Calculated properties

Mg₃Ag₃Al₂ (#71) by r2SCAN → mean Bader basin volume (Mg) 6.2 Å³, mean Bader basin volume (Ag) 28.3 Å³, mean Bader basin volume (Al) 19.1 Å³
La₅Co₂Sn (#140) by r2SCAN → mean Bader basin volume (La) 26.9 Å³, mean Bader basin volume (Co) 25.3 Å³, mean Bader basin volume (Sn) 41.7 Å³
Y8Ge3SeS4 (R-3m) by r2SCAN → mean Bader basin volume (Y) 15.8 Å³, mean Bader basin volume (Ge) 33.3 Å³, mean Bader basin volume (Se) 31.2 Å³, mean Bader basin volume (S) 29.1 Å³
Ca2Ce3PuN6 (C2/m) by r2SCAN → mean Bader basin volume (Ca) 12.6 Å³, mean Bader basin volume (Ce) 17.3 Å³, mean Bader basin volume (Pu) 18.2 Å³, mean Bader basin volume (N) 15.8 Å³
Sb2TeS2 (R3m) by r²SCAN+rVV10 → mean Bader basin volume (Sb) 22.1 Å³, mean Bader basin volume (Te) 36.6 Å³, mean Bader basin volume (S) 26.8 Å³
Ti2MnNiPt2Ga2 (P-4m2) by r2SCAN → mean Bader basin volume (Ti) 9.6 Å³, mean Bader basin volume (Mn) 12.4 Å³, mean Bader basin volume (Ni) 13.1 Å³, mean Bader basin volume (Pt) 21.2 Å³, mean Bader basin volume (Ga) 13.5 Å³
AgCo(SO₄)₂ (#12) by r²SCAN+U → mean Bader basin volume (Ag) 15.9 Å³, mean Bader basin volume (Co) 8.9 Å³, mean Bader basin volume (S) 3.5 Å³, mean Bader basin volume (O) 14.2 Å³
RhAg₄Zn₅ (#123) by r2SCAN → mean Bader basin volume (Rh) 16.7 Å³, mean Bader basin volume (Ag) 17.7 Å³, mean Bader basin volume (Zn) 12.6 Å³
i-MAX Y₂W₄Al₃C₃ by r2SCAN → mean Bader basin volume (Y) 14.2 Å³, mean Bader basin volume (W) 17.8 Å³, mean Bader basin volume (Al) 15.8 Å³, mean Bader basin volume (C) 10.8 Å³
Mg₃Ir₃CuGa₂ (#189) by r2SCAN → mean Bader basin volume (Mg) 5.1 Å³, mean Bader basin volume (Ir) 24.0 Å³, mean Bader basin volume (Cu) 16.8 Å³, mean Bader basin volume (Ga) 13.1 Å³
TlSrO₂Cl (#11) by r2SCAN → mean Bader basin volume (Tl) 20.8 Å³, mean Bader basin volume (Sr) 18.4 Å³, mean Bader basin volume (Cl) 36.0 Å³, mean Bader basin volume (O) 17.1 Å³
Sr2CaAu4Ga3 (P-4m2) by r2SCAN → mean Bader basin volume (Sr) 19.9 Å³, mean Bader basin volume (Ca) 14.0 Å³, mean Bader basin volume (Au) 29.9 Å³, mean Bader basin volume (Ga) 19.5 Å³